{"compound": "AuBaSr3Zn", "space_group": "Pmm2, orthorhombic", "method": "AM05", "average DOS within approximately ±0.4 eV of the Fermi level [states/eV per atom]": 1.133}
{"compound": "Ca2FeNPt", "space_group": "P4/mmm, tetragonal", "method": "DFT (LDA)", "average DOS within approximately ±0.4 eV of the Fermi level [states/eV per atom]": 0.879, "DOS spin polarization near EF [%]": -46.36, "largest local magnetic moment (spin contribution) [μB]": 1.407}
{"compound": "CuMoO4-III", "method": "DFT (LDA)", "remark": "not the ground state", "average DOS within approximately ±0.4 eV of the Fermi level [states/eV per atom]": 0.374, "largest local magnetic moment (spin contribution) [μB]": 0.000}
{"compound": "CaIn2Pt", "space_group": "Cmcm, orthorhombic", "method": "r2SCAN+SOC", "average DOS within approximately ±0.4 eV of the Fermi level [states/eV per atom]": 0.379}
{"compound": "C3Pb2Sn3", "space_group": "R3m, rhombohedral", "method": "DFT-PBEsol", "average DOS within approximately ±0.4 eV of the Fermi level [states/eV per atom]": 0.284, "max. Γ phonon freq. (computed cell) [cm^-1]": 1385}
{"compound": "C6Ti3VZr2", "space_group": "P4/mmm, tetragonal", "method": "r2SCAN+SOC", "average DOS within approximately ±0.4 eV of the Fermi level [states/eV per atom]": 0.272}
{"compound": "CoNi3Si8", "space_group": "Pm-3m, cubic", "system": "-2.25% strain along the [110] axis, no transverse cell relaxation", "method": "BEEF-vdW", "average DOS within approximately ±0.4 eV of the Fermi level [states/eV per atom]": 0.186, "elastic strain energy [meV atom⁻¹]": 5.962, "σ (uniaxial, tension positive) [GPa]": -6.343}
{"compound": "Nb5V3Au4", "space_group": "P1", "method": "OFR2", "average DOS within approximately ±0.4 eV of the Fermi level [states/eV per atom]": 0.949}
{"compound": "Sc3LaAl8", "space_group": "P3m1", "method": "DFT (LDA)", "average DOS within approximately ±0.4 eV of the Fermi level [states/eV per atom]": 0.626}
{"compound": "SbAsP2", "space_group": "Cm", "method": "HSE06+D3(BJ)", "remark": "doubtful: it relaxed to a cell whose proportions differ from the given one's by over 8%", "average DOS within approximately ±0.4 eV of the Fermi level [states/eV per atom]": 0.134, "alloy formation enthalpy from the P-3m1 parent compounds AsP and SbP [meV atom⁻¹]": 7.741}
{"compound": "Ba2Cu3O6Sr", "space_group": "C2/m, monoclinic", "system": "(100) biaxial strain, ε = +1.6%", "method": "r2SCAN+SOC", "remark": "doubtful: the average over energy may be far from the value at the Fermi level itself, and can even change the other way", "average DOS within approximately ±0.4 eV of the Fermi level [states/eV per atom]": 0.212}
{"compound": "CCo2CrGa", "space_group": "P4/mmm, tetragonal", "method": "DFT-r2SCAN", "average DOS within approximately ±0.4 eV of the Fermi level [states/eV per atom]": 0.559, "DOS spin polarization near EF [%]": -30.59, "largest local magnetic moment (spin contribution) [μB]": 1.723}
{"compound": "L12 MgPt3", "method": "DFT-PBEsol", "average DOS within approximately ±0.4 eV of the Fermi level [states/eV per atom]": 0.761, "max. Γ phonon freq. (computed cell) [cm^-1]": 290.5}
{"compound": "Ge5Pb", "space_group": "Cm, monoclinic", "method": "SOGGA", "average DOS within approximately ±0.4 eV of the Fermi level [states/eV per atom]": 0.144}
{"compound": "Al5As6In", "space_group": "P-31m, trigonal", "system": "-2% uniaxial deformation along [1-100]", "method": "HSE03", "average DOS within approximately ±0.4 eV of the Fermi level [states/eV per atom]": 0.251, "elastic strain energy [meV atom⁻¹]": 2.254, "σ (uniaxial, tension positive) [GPa]": -1.921}
{"compound": "Al6AsBN6", "space_group": "R3m, rhombohedral", "method": "DFT-PBEsol", "average DOS within approximately ±0.4 eV of the Fermi level [states/eV per atom]": 0.063}
{"compound": "Ca4Zn", "space_group": "I4/mmm, tetragonal", "method": "DFT (LDA)", "average DOS within approximately ±0.4 eV of the Fermi level [states/eV per atom]": 1.050}
{"compound": "P6ReV3W2", "space_group": "P-31m, trigonal", "method": "DFT-HSE06", "average DOS within approximately ±0.4 eV of the Fermi level [states/eV per atom]": 0.329, "max. Γ phonon freq. (computed cell) [cm^-1]": 469.0, "alloy formation enthalpy from the P-3m1 parent compounds VWP2 and VReP2 [meV atom⁻¹]": -9.302}
{"compound": "La3Ni2O6", "space_group": "I4/mmm", "method": "r2SCAN-L", "average DOS within approximately ±0.4 eV of the Fermi level [states/eV per atom]": 0.232}
{"compound": "C6Mo5Zr", "space_group": "P4/mmm, tetragonal", "method": "DFT (LDA)", "average DOS within approximately ±0.4 eV of the Fermi level [states/eV per atom]": 0.571}
{"compound": "AlC4SiTi6", "space_group": "P-6m2, hexagonal", "method": "vdW-DF2", "average DOS within approximately ±0.4 eV of the Fermi level [states/eV per atom]": 0.359}
{"compound": "CrMo3Ti2", "space_group": "R-3m, rhombohedral", "method": "OFR2", "average DOS within approximately ±0.4 eV of the Fermi level [states/eV per atom]": 0.678, "alloy formation enthalpy from the Fd-3m parent compounds TiCr2 and TiMo2 [meV atom⁻¹]": 19.65}
{"compound": "Au4Ta", "space_group": "C2/m, monoclinic", "method": "DFT-r2SCAN", "average DOS within approximately ±0.4 eV of the Fermi level [states/eV per atom]": 0.604, "G_Hill [GPa]": 24.71, "Young's modulus (Voigt–Reuss–Hill average) [GPa]": 70.94, "max. Γ phonon freq. (computed cell) [cm^-1]": 151.2, "Poisson's ratio (Voigt–Reuss–Hill average)": 0.435, "longitudinal acoustic velocity (polycrystalline average) [km s⁻¹]": 3.408}
{"compound": "Ca2Ru2GaSi", "space_group": "P4mm", "method": "DFT-HSE06", "average DOS within approximately ±0.4 eV of the Fermi level [states/eV per atom]": 0.305, "max. Γ phonon freq. (computed cell) [cm^-1]": 390.8}